Computed values

[r²SCAN] LaCu2Ge2(100) [I4/mmm, #139], 6.4 Å film (remark: doubtful: it includes the strain energy of another functional's geometry): surface energy per unit area = 1.45 J/m²
[r²SCAN] Hf2ZrNbN4 [Cmmm], neutral Nb vacancy, 32-atom cell, from the pure elements: formation energy E_f = 0.69 eV
[PW91] LaYO2H2 [P4/nmm, #129] (remark: doubtful: it includes the strain energy of another functional's geometry): enthalpy of mixing ΔH_mix from the P4/nmm end members LaOH and YOH = 19.94 meV atom⁻¹
[revPBE] bcc Au(001), 11.6 Å film (remark: doubtful: it includes the strain energy of another functional's geometry): surface energy per unit area = 0.81 J/m²; vs measured: Au (Fm-3m): mean surface energy 1.41 J/m² (at melting point, in vacuum, zero creep)
[r2SCAN+D3(BJ)] InGaSeTe [R3m], sheet, 1 layer: enthalpy of formation = -0.48 eV per atom
[GGA-PBE] wurtzite ZnO [P63mc], F substituting for O, 1 in 18: a = 3.296 Å, c-axis lattice parameter = 5.334 Å, mean dopant–neighbour distance over the 4 closest atoms = 2.214 Å, ΔV/V (per-atom volumes) = 1.778 %
[GGA-PBEsol] AuCuSn2 [P-3m1, #164] (remark: doubtful: it includes the strain energy of another functional's geometry): enthalpy of formation = -0.15 eV per atom
[GGA-PBEsol] TaMnGe4 [C2/m] (remark: doubtful: it includes the strain energy of another functional's geometry): enthalpy of formation = -0.07 eV per atom
[GGA-PBE] TiMo3CN3 [P3m1], F substituting for C (next to 3 Mo and 3 Ti), 16.7% F: DOS within ~0.4 eV of EF = 0.454 states/eV per atom
[GGA-PBEsol] Sr2ZrTiO6(100) [I4/m, #87], 11.4 Å film: CBM depth below vacuum = 2.91 eV
[GGA-PBE] TaPtSi2(100) [Pmn2_1, #31], 7.0 Å film (remark: doubtful: it includes the strain energy of another functional's geometry): surface energy per unit area = 1.68 J/m²
[r²SCAN] MoSi2C3 [P3m1, #156], indium at the silicon position (site 4 of 4), 6.25% In: DOS within ~0.4 eV of EF = 0.297 states/eV per atom
[LDA] CdZnSSe(11-20) [P3m1, #156], 6.1 Å film: VBM depth below vacuum = 6.06 eV
[PET-OMat-S (machine-learned potential)] 3R-CuGaO2, neutral vacancy on the gallium sublattice, 28-atom cell, from the pure elements: formation energy E_f = 5.78 eV
[GGA-PBEsol] SrCaBa2Zr4O12 [I4/mmm, #139] (remark: doubtful: the cell and its end members may not have kept one structure): enthalpy of mixing ΔH_mix from the P4/mmm end members SrBaZr2O6 and CaBaZr2O6 = 0.319 meV atom⁻¹
[PBE+D3(BJ)] P2S3 [P-1, #2], ultrathin sheet, 1 layer: calculated E_gap = 2.22 eV
[GGA-PBE] Ni2Cu5 [R-3m, #166]: DOS within ~0.2 eV of EF = 0.581 states/eV per atom, spin polarisation near the Fermi level = -18.64 %, largest local magnetic moment (spin contribution) = 0.246 Bohr magnetons
[LDA] NbMo2TaS8 [P-6m2, #187], neutral interstitial hydrogen atom, 36-atom cell, from the pure elements (remark: doubtful: it includes the strain energy of another functional's geometry): formation energy E_f = -0.91 eV
[revPBE] Pb, (0001) film, about 12 Å thick, with Li for the outermost Pb: WF = 2.45 eV
[HSE06@PBE] Sn3ZnO4 [Pmm2, #25], ultrathin sheet, 1 layer (remark: doubtful): VBM depth below vacuum = 5.57 eV
[GGA-PBE] Ba2SrTi3O9 [Pm, #6]: enthalpy of formation = -3.12 eV per atom
[HSE06@PBE] Ga2O3, (100) film, about 12 Å thick, with In for the outermost Ga: VBM depth below vacuum = 7.88 eV
[GGA-PBE] LiMg2Pt [R-3m, #166], palladium at the platinum position, under +2% of biaxial strain in the (111) plane, 12.5% Pd: DOS within ~0.4 eV of EF = 0.360 states/eV per atom
[LDA] In2TeSe [R3m, #160], ultrathin sheet, 1 layer: energy of cleavage = 0.18 J/m²
[GGA-PBEsol] MgCr2O4 [I4_1/amd, #141], neutral interstitial hydrogen atom, 28-atom cell: net magnetic moment of the simulation cell (spin only) = 1 Bohr magnetons, largest local magnetic moment (spin contribution) = 3.134 Bohr magnetons
[GGA-PBEsol] TlIn2I3, ultrathin sheet (remark: doubtful: it includes the strain energy of another functional's geometry): enthalpy of formation = -0.54 eV per atom
[GGA-PBEsol] rutile RuO2, neutral vacancy on the ruthenium sublattice, under +1% of biaxial strain in the (001) plane, 24-atom cell, Ru-rich: formation energy E_f = 2.75 eV
[GGA-PBEsol] EuGe2-type CaSi2(11-20), 5.8 Å film: WF = 4.08 eV
[r²SCAN] KCaCO3F [P-6m2, #187]: calculated largest energy gap near the Fermi level = 4.972 eV, calculated highest occupied to lowest unoccupied eigenvalue gap = 4.972 eV
[rigid-ion Morse (force field)] Mg3SiO5 [P4/nmm, #129]: V/N = 10.7 Å³ per atom
[GGA-PBEsol] B1 ScN(001), 9.0 Å film (remark: doubtful: it includes the strain energy of another functional's geometry): surface energy per unit area = 1.39 J/m²
[GGA-PBEsol] Al2Cd [I4/mmm, #139]: DOS within ~0.2 eV of EF = 0.376 states/eV per atom, average electron speed at the Fermi level = 13.43 10⁵ m/s